Calculated properties

Within HSE06-D3(BJ)//r²SCAN+rVV10, an inhibitor layer of acetic acid (bound by AcOH + OH* → C2H3O2* + H2O) on native cobalt oxide, modelled as wurtzite CoO(0001) with 5.7 bridging OH/nm² (lateral cell area: 1.40 nm²) (remark: r2SCAN+rVV10 missed its lab check on layers' densities and losses) is found to have a reaction energy per additional molecule on increasing the coverage from 4.3 to 5 nm⁻² of -1.01 eV and a reaction energy per additional molecule on increasing the coverage from 5 to 5.7 nm⁻² of -0.93 eV. Within CCSD(T)//ωB97X-D3(BJ), gaseous MoF3Cl (name: chlorotrifluoromolybdenum) (remark: not checked against measurements) is found to have an adiabatic ionization energy of 9.32 eV, a vertical electron affinity EA_v of 1.13 eV, an EA_ad of 2.57 eV and a VDE of the anion of 3.98 eV. Within DFT-r2SCAN, the bcc Mo Σ9 (114)[11̄0] symmetrical tilt grain boundary containing C (boundary loaded with 1.19 solute atoms per nm²) (remark: this method missed its lab check) is found to have a minimum segregation energy over all sites, relative to the most stable bulk Mo site (negative if bound) of -2.74 eV. Within rev-vdW-DF2, the MgO(100)-supported Ag_6 cluster (bare support) (unreacted with the surface) (remark: the same calculation in r2SCAN+rVV10 missed its lab check) is found to have an energy of the heaped or upright form less the flat-lying form of 0.07 eV.